* oxygen vacancy with an added hydrogen atom near the interface of orthorhombic HfO₂(100) deposited on amorphous SiO₂, in orthorhombic HfO₂, 0.3 Å from interface 1: HSE06 (remark: one site in one model; the passivant doesn't stay bonded at the defect; its depth differs with its charge; this method missed its lab check) isotropic Hf-177 hyperfine coupling of the atom with the most spin (charge state +2) 213.1 MHz